formula; system; functional; remark; result
SF₆ on clean Ru(0001); coverage 0.99 per nm², intact; r2SCAN+rVV10; at best metastable, as a reacted form is lower in r2SCAN+rVV10; "net Bader charge on the adsorbate -0.07 e; work function change on adsorption -0.22 eV"
NH₃ on fluorinated monoclinic HfO₂(001) with F_br at 7.6 nm⁻²; coverage 0.95 per nm², intact; r2SCAN+rVV10; "one of several forms of this termination; the surface is metastable, as it has a lower form"; "net Bader charge on the adsorbate 0.11 e; vacuum level shift on adsorption -0.82 eV"
Hf(NEtMe)4 adsorbed on Si(100)-(2×1), with one NH2 and one H on each dimer, and every NH2 on the same side of the row; coverage 0.42 per nm², intact; r2SCAN+rVV10; -; "net Bader charge on the adsorbate -0.01 e; vacuum level shift on adsorption 0.12 eV"
adsorbed NH₂ on a molybdenum (110) surface already covered with 1.7 ethylbenzene molecules per square nanometer; 1.75 nm² cell, PhEt: ethylbenzene; rev-vdW-DF2; the search may have missed a lower arrangement of the layer; "net Bader charge on the adsorbate -0.53 e; work function change on adsorption -0.10 eV; highest harmonic wavenumber of the adsorbate 3404 cm-1"
B₂H₆ on clean β-Ga₂O₃(010); coverage 0.73 per nm², intact; r2SCAN+rVV10; "the surface is metastable, as it has a lower form; at best metastable, as a reacted form is lower in r2SCAN+rVV10"; "net Bader charge on the adsorbate 0.08 e; vacuum level shift on adsorption -0.52 eV"
SiCl₄/a-SiO₂ with 4.1 surface OH groups per nm²; coverage 0.69 per nm², intact; r2SCAN+rVV10; "one small patch, and a learned potential made the glass; the surface is metastable, as it has a lower form"; "net Bader charge on the adsorbate 0.03 e; vacuum level shift on adsorption -0.04 eV"
MoO₂Cl₂/freestanding 1L-MoS₂ with V_S in the top S plane at a concentration of 1 per 16 sites of that plane; coverage 0.72 per nm², intact; r2SCAN+rVV10; at best metastable, as a reacted form is lower in r2SCAN+rVV10; "net Bader charge on the adsorbate -0.03 e; vacuum level shift on adsorption 0.19 eV"
CCHCHO on Ir(111); -; rev-vdW-DF2; -; "net Bader charge on the adsorbate -0.54 e; work function change on adsorption (one adsorbate per 1.03 nm²) -0.77 eV; highest harmonic wavenumber of the adsorbate 3059 cm-1"
trisilylamine adsorbed on bare MgO(100); coverage 0.71 per nm², intact; r2SCAN+rVV10; at best metastable, as a reacted form is lower in r2SCAN+rVV10; "net Bader charge on the adsorbate -0.12 e; vacuum level shift on adsorption 0.49 eV"
SiHF₂(ads) on NiSi₂(111) with Si termination; -; rev-vdW-DF2; -; "net Bader charge on the adsorbate -0.07 e; work function change on adsorption (one adsorbate per 1.15 nm²) 0.30 eV; highest harmonic wavenumber of the adsorbate 2154 cm-1"
CoH(PF₂)(PF₃) on Al/Co-terminated CoAl(110); -; rev-vdW-DF2; -; "net Bader charge on the adsorbate -0.74 e; work function change on adsorption (one adsorbate per 0.91 nm²) 0.53 eV; highest harmonic wavenumber of the adsorbate 1470 cm-1"
GaCl₃ on hydroxylated wurtzite-phase ZnO(0001) carrying 5.6 μ-OH groups per nm²; coverage 0.92 per nm², intact; r2SCAN+rVV10; "partly dissociated, with a bond stretched by over 18%; the slab has an unscreened polarization field; at best metastable, as a reacted form is lower in r2SCAN+rVV10; a bond of the surface opens"; "net Bader charge on the adsorbate -0.14 e; vacuum level shift on adsorption 2.25 eV"
SiI₂CH₃ adsorbed on the Si-terminated C54 TiSi₂(111) surface; -; rev-vdW-DF2; -; "net Bader charge on the adsorbate -0.37 e; work function change on adsorption (one adsorbate per 1.36 nm²) 0.21 eV; highest harmonic wavenumber of the adsorbate 3034 cm-1"
BuOH adsorbed on TiN(111), with a full layer of O in the places of the next N, and H on one O in three; coverage 1.08 per nm², intact; r2SCAN+rVV10; an idealized termination; "net Bader charge on the adsorbate 0.04 e; work function change on adsorption 0.04 eV"
adsorbed CH₂CHC on the Si-terminated (011) facet of PtSi (axes chosen so that b < a < c); -; rev-vdW-DF2; -; "net Bader charge on the adsorbate -1.36 e; work function change on adsorption (one adsorbate per 1.58 nm²) -0.32 eV; highest harmonic wavenumber of the adsorbate 3009 cm-1"
CCCH2CH(O)CC adsorbed on W(110); -; rev-vdW-DF2; -; "net Bader charge on the adsorbate -3.17 e; work function change on adsorption (one adsorbate per 1.14 nm²) -0.44 eV; highest harmonic wavenumber of the adsorbate 3000 cm-1"
CCCHCO adsorbed on Cu(111); -; rev-vdW-DF2; -; "net Bader charge on the adsorbate -1.14 e; work function change on adsorption (one adsorbate per 0.9 nm²) 0.04 eV; highest harmonic wavenumber of the adsorbate 3032 cm-1"
CH4 adsorbed on amorphous Si2N2O with 1.7 NH2, 3.4 OH and 3.4 NH per nm²; coverage 0.85 per nm², intact; r2SCAN+rVV10; "one small patch, and a learned potential made the glass; the surface is metastable, as it has a lower form"; "net Bader charge on the adsorbate 0.00 e; vacuum level shift on adsorption -0.02 eV"
NH₃ on a free-standing graphene monolayer; coverage 0.77 per nm², intact; r2SCAN+rVV10; -; "net Bader charge on the adsorbate 0.00 e; work function change on adsorption -0.10 eV"
cyclo[C(CHCH)CHCHCHCH]/RuAl(100) adsorption system (Al-terminated surface); -; rev-vdW-DF2; -; "net Bader charge on the adsorbate -1.69 e; work function change on adsorption (one adsorbate per 1.07 nm²) 0.28 eV; highest harmonic wavenumber of the adsorbate 3106 cm-1"
COOH(ads) on CoSi₂(111) with Si termination; -; rev-vdW-DF2; -; "net Bader charge on the adsorbate -0.69 e; work function change on adsorption (one adsorbate per 1.12 nm²) -0.05 eV; highest harmonic wavenumber of the adsorbate 3562 cm-1"
CH₂CHCC on Al/Rh-terminated RhAl(110); -; rev-vdW-DF2; -; "net Bader charge on the adsorbate -1.05 e; work function change on adsorption (one adsorbate per 1.01 nm²) -0.41 eV; highest harmonic wavenumber of the adsorbate 3144 cm-1"
CH3 adsorbed on Si-terminated IrSi(011) (axes b < a < c) precovered with 3.2 (Cp) per nm²; 1.57 nm² cell; rev-vdW-DF2; -; "net Bader charge on the adsorbate -0.64 e; work function change on adsorption 0.03 eV; highest harmonic wavenumber of the adsorbate 3025 cm-1"
Cp adsorbed on Rh(111); -; rev-vdW-DF2; -; "net Bader charge on the adsorbate -0.12 e; work function change on adsorption (one adsorbate per 1.01 nm²) -0.87 eV; highest harmonic wavenumber of the adsorbate 3094 cm-1"